Calculated properties

## amorphous oxide of In and Zn in the atomic ratio 2:1, 48 In atoms, defect-free, quenched sample 3
r2SCAN results
remark: such values missed their lab check, which had only other elements; a learned potential made the glass
average absolute nuclear quadrupole coupling constant C_Q of ¹¹⁵In across all sites: 200 MHz
⟨abs(C_Q)⟩ of ¹¹⁵In over the 23 sites with 5 In–O bonds each: 226 MHz
⟨abs(C_Q)⟩ of ¹¹⁵In over the 24 sites with 6 In–O bonds each: 172 MHz

## amorphous oxide of In and Zn in the atomic ratio 5:1, 60 In atoms, defect-free, quenched sample 7
r2SCAN results
remark: such values missed their lab check, which had only other elements; a learned potential made the glass
average absolute nuclear quadrupole coupling constant C_Q of ¹¹⁵In across all sites: 200 MHz
⟨abs(C_Q)⟩ of ¹¹⁵In over the 30 sites with 5 In–O bonds each: 204 MHz
⟨abs(C_Q)⟩ of ¹¹⁵In over the 28 sites with 6 In–O bonds each: 192 MHz

## In-Ga-Zn oxide (amorphous, 3:1:1 metal atomic ratio), defect-free
r²SCAN with semicore states results
remark: such values missed their lab check, which had only other elements; a learned potential made the glass
ensemble average of the mean ¹¹⁵In C_Q magnitude over 8 quenched structures: 219 MHz
site-averaged absolute QCC (C_Q) of In-115, minimum among 8 quenched structures: 202 MHz
average magnitude of the ¹¹⁵In quadrupole coupling constant C_Q, highest of 8 melt-quenched structures: 230 MHz
1σ spread in mean magnitude of C_Q for ¹¹⁵In between 8 independently quenched samples: 9 MHz

## amorphous oxide of In and Zn in the atomic ratio 1:1, defect-free
HSE06 on r²SCAN geometries results
remark: such values missed their lab check, which had only other elements; a learned potential made the glass
ensemble average of the mean ¹¹⁵In C_Q magnitude over 7 quenched structures: 210 MHz
site-averaged absolute QCC (C_Q) of In-115, minimum among 7 quenched structures: 188 MHz
average magnitude of the ¹¹⁵In quadrupole coupling constant C_Q, highest of 7 melt-quenched structures: 218 MHz
1σ spread in mean magnitude of C_Q for ¹¹⁵In between 7 independently quenched samples: 10 MHz

## amorphous oxide of In and Zn in the atomic ratio 1:2, 24 In atoms, defect-free, quenched sample 6
r2SCAN results
remark: such values missed their lab check, which had only other elements; a learned potential made the glass
average absolute nuclear quadrupole coupling constant C_Q of ¹¹⁵In across all sites: 203 MHz
⟨abs(C_Q)⟩ of ¹¹⁵In over the 15 sites with 5 In–O bonds each: 214 MHz
⟨abs(C_Q)⟩ of ¹¹⁵In over the 9 sites with 6 In–O bonds each: 184 MHz